trigonal ordered Ba0.5Sr0.5AlGaO4 (No. 147) (-0.5% biaxial strain in the (0001) plane) was studied in DFT (r2SCAN), where its (0001) out-of-plane strain equals 0.385 %.

Within DFT (r2SCAN), hexagonal barium rhodium boride BaRh3B2 (No. 191) (-1% biaxial strain in the (0001) plane) is found to have a (0001) out-of-plane strain of 0.546 %.

trigonal ordered Ga0.5Al0.5As0.5Sb0.5 (No. 156) (-2.4% biaxial strain in the (0001) plane) was studied in DFT (r2SCAN), where its (0001) out-of-plane strain equals 1.000 %.

Within DFT (r2SCAN), hexagonal Rh (No. 194) (+1% biaxial strain in the (0001) plane) is found to have a (0001) out-of-plane strain of -0.653 %.

Within DFT (r2SCAN), trigonal barium iridium palladium oxide BaIrPdO6 (No. 149) (-0.8% biaxial strain in the (0001) plane) is found to have a (0001) out-of-plane strain of 0.921 %.

In5N2PAs2 (R3m) (+0.8% biaxial strain in the (0001) plane) was studied in DFT (r2SCAN), where its (0001) out-of-plane strain equals -0.511 %.

AgAlSe2 (P3m1) (-1.5% biaxial strain in the (0001) plane) was studied in DFT (r2SCAN), where its (0001) out-of-plane strain equals 0.814 %.

Within DFT (r2SCAN), rhombohedral Pb4SnSe2Te3 (No. 160) (-1.5% biaxial strain in the (0001) plane) is found to have a (0001) out-of-plane strain of 1.551 %.

trigonal AcHgO6I (No. 149) (+3% biaxial strain in the (0001) plane) was studied in DFT (r2SCAN), where its (0001) out-of-plane strain equals -3.546 %.

Within hybrid DFT (HSE06), rhombohedral NaAgYInI6 (No. 146) (+1% biaxial strain in the (0001) plane) is found to have a (0001) out-of-plane strain of -1.090 %.

Within DFT (r2SCAN), rhombohedral Zn3S2Se (No. 160) (+3% biaxial strain in the (0001) plane) is found to have a (0001) out-of-plane strain of -1.696 %.

hexagonal barium titanium arsenide BaTiAs2 (No. 194) (+2.4% biaxial strain in the (0001) plane) was studied in DFT (r2SCAN), where its (0001) out-of-plane strain equals -1.811 %.

Within r2SCAN+D3(BJ), trigonal hafnium tin sulfide HfSnS4 (No. 164) (+0.5% biaxial strain in the (0001) plane) is found to have a (0001) out-of-plane strain of -0.282 %.

rhombohedral ordered Hg0.2Cd0.8S0.2Te0.8 (No. 160) (+0.8% biaxial strain in the (0001) plane) was studied in DFT (r2SCAN), where its (0001) out-of-plane strain equals -0.652 %.

trigonal ordered Ga0.75Al0.25N (No. 156) (+1.2% biaxial strain in the (0001) plane) was studied in DFT (r2SCAN), where its (0001) out-of-plane strain equals -0.575 %.

rhombohedral ordered Cd0.6Zn0.4Se0.4Te0.6 (No. 160) (+1.5% biaxial strain in the (0001) plane) was studied in hybrid DFT (HSE06), where its (0001) out-of-plane strain equals -1.046 %.

Within DFT (r2SCAN), rhombohedral strontium magnesium selenide SrMgSe2 (No. 166) (+1.5% biaxial strain in the (0001) plane) is found to have a (0001) out-of-plane strain of -1.019 %.

hexagonal InGaBP3 (No. 186) (-3% biaxial strain in the (0001) plane) was studied in DFT (r2SCAN), where its (0001) out-of-plane strain equals 1.030 %.

La2Rh3Ge (R-3m) (-4.5% biaxial strain in the (0001) plane) was studied in DFT (r2SCAN), where its (0001) out-of-plane strain equals 4.120 %.

Within r2SCAN+D3(BJ), rhombohedral ordered InSe0.75S0.25 (No. 160) (-1% biaxial strain in the (0001) plane) is found to have a (0001) out-of-plane strain of 0.737 %.

rhombohedral ordered Mg0.2Cd0.8Se (No. 160) (-1.2% biaxial strain in the (0001) plane) was studied in hybrid DFT (HSE06), where its (0001) out-of-plane strain equals 1.008 %.

Within DFT (r2SCAN), trigonal aluminum tungsten oxide Al2WO6 (No. 162) (-3.6% biaxial strain in the (0001) plane) is found to have a (0001) out-of-plane strain of 2.807 %.

Within DFT (r2SCAN), rhombohedral copper scandium oxide CuSc2O (No. 160) (-1.5% biaxial strain in the (0001) plane) is found to have a (0001) out-of-plane strain of 1.115 %.

trigonal Y3AsTe2 (No. 164) (-0.75% biaxial strain in the (0001) plane) was studied in DFT (r2SCAN), where its (0001) out-of-plane strain equals 0.791 %.

Within DFT (r2SCAN), rhombohedral intermetallic La2Rh (No. 166) (-1.6% biaxial strain in the (0001) plane) is found to have a (0001) out-of-plane strain of 3.071 %.

Within DFT (r2SCAN), AgAlO2 (P63/mmc) (+2% biaxial strain in the (0001) plane) is found to have a (0001) out-of-plane strain of -0.536 %.

trigonal SnZr3STe7 (No. 156) (-3.6% biaxial strain in the (0001) plane) was studied in r2SCAN+rVV10, where its (0001) out-of-plane strain equals 2.303 %.

Within r2SCAN+rVV10, ZrHfS3Te (P3m1) (-0.5% biaxial strain in the (0001) plane) is found to have a (0001) out-of-plane strain of 0.318 %.

ScInAl2N4 (R3m) (+0.5% biaxial strain in the (0001) plane) was studied in DFT (r2SCAN), where its (0001) out-of-plane strain equals -0.178 %.

Within DFT-PBEsol, rhombohedral ordered Mg0.5Zn0.5O (No. 160) (+1% biaxial strain in the (0001) plane) is found to have a (0001) out-of-plane strain of -0.747 %.

Within DFT (r2SCAN), rhombohedral sodium rubidium thallium fluoride NaRb2TlF6 (No. 148) (-2.25% biaxial strain in the (0001) plane) is found to have a (0001) out-of-plane strain of 2.395 %.

trigonal ZrSn2S3Se3 (No. 156) (+0.5% biaxial strain in the (0001) plane) was studied in r2SCAN+D3(BJ), where its (0001) out-of-plane strain equals -0.323 %.